DFT results

crystal & space group & case & theory & remark & electronic DOS in a window of about ±0.4 eV centered on the Fermi energy [states/eV per atom] \\
\hline
Ti4InSn & P-6m2 & - & r²SCAN & - & 0.933 \\
TiIrGe & P63/mmc & Zr substituting for Ti, 1 in 12 & r2SCAN+rVV10 & - & 0.574 \\
tetragonal Al$_{2}$La$_{3}$O$_{7}$ & I4/mmm & Sr replacing La (9-fold site), substituted fraction x = 1/12 & GGA-PBEsol & doubtful & 0.179 \\
TiO & Fm-3m & - & r²SCAN & - & 0.659 \\